spinel Co3O4: calculated and measured properties

Density: expt.: 6.17 g/cm³ (spinel, X-ray density); 6.07 g/cm³ (cubic, 298 K); 6.073 g/cm³ | calculated: r²SCAN+U+rVV10 6.1 g/cm³; HSE 6.12 g/cm³; r²SCAN+rVV10 6.19 g/cm³; r²SCAN 6.14 g/cm³; GGA-PBEsol 6.307 g/cm³; GGA-PBE 6.017 g/cm³; r²SCAN+U 6.05 g/cm³